According to DFT (r2SCAN), Fe3Al8 (space group No. 15) has a largest atomic moment of 1.18 μB, a magnetisation of 0.00 T, a size of the spin polarisation at Fermi level of 0.00 % and a lead of parallel spins over the best other order of -53 meV per magnetic atom.
According to DFT (r2SCAN), V2CAs (space group No. 194) has a shear modulus of 130 GPa and a Young's modulus of 326 GPa.
According to DFT (r2SCAN), Na3LaO3 (space group No. 162) has a volume of 15.6 Å³ per atom.
At the r2SCAN+rVV10 level, RhSbAs (space group P21/c) shows a theoretical band gap of 0.42 eV. Measurements on RhSbAs (P21/c) find a band gap of 0.4 eV (ceramic, 300 to 500 K, approximate thermal gap, sintered sample, resistivity vs temperature).
According to DFT (r2SCAN), PrFeCo4 (space group No. 187) has a volume of 14.7 Å³ per atom.
At the DFT (r2SCAN) level, Ga3AlP4(110) (space group No. 121) shows a surface energy of 0.95 J/m².
At the hybrid DFT (HSE06) level, Ca4NH5 (space group No. 71) shows a theoretical least direct gap of 2.49 eV.
According to G0W0 from r2SCAN, indium pyrosilicate (In2Si2O7) (space group No. 12) has a least direct gap by G0W0 from r2SCAN of 5.81 eV and an excess of the least direct gap over the band gap by G0W0 from r2SCAN of 0.06 eV.
According to DFT (r2SCAN), La3CoSi2 (space group Pnma) has a volume of 25.5 Å³ per atom.
According to DFT (r2SCAN), Na3YBr6 (space group P21/c) has a magnetic moment of 0.00 μB per atom.
According to DFT (r2SCAN), Cu3AsSe4 (space group No. 31) has a density of 5.66 g/cm³, an energy above competing phases of 7 meV/atom, a cohesive energy of 3.27 eV/atom and a states at Fermi level of 0.19 per eV per atom. Measurements on Cu3AsSe4 (I-42m) find a density of 5.61 g/cm³.
At the DFT (r2SCAN) level, Al4GeO8(20-1) (space group No. 12) shows a surface energy of 1.10 J/m².